| Formula | System | Method | Remark | Result |
|---|---|---|---|---|
| nitrogen on the oxygen site with added hydrogen near the interface of a-HfO2 on a-InGaZn4O7 | 0.5 Å into the amorphous InGaZn4O7 from interface 1 | TASK | one site in one model; the glass itself may hold the carrier; the passivant doesn't stay bonded at the defect; includes a wider rearrangement of the stack; its depth differs with its charge; the same calculation in HSE06 missed its lab check | transition level above valence band of amorphous InGaZn4O7 (+3/+2) 0.55 eV; transition level above valence band of amorphous InGaZn4O7 (+3/0) 0.56 eV |
| an O vacancy with added S near the interface of amorphous Al2O3 on amorphous InGaZn4O7 | 0.1 Å into the amorphous Al2O3 from interface 1 | HISS | one site in one model; the defect moves or rebonds away from this site; its depth differs with its charge; the same calculation in HSE06 missed its lab check | transition level above valence band of amorphous InGaZn4O7 (+6/+2) 1.42 eV |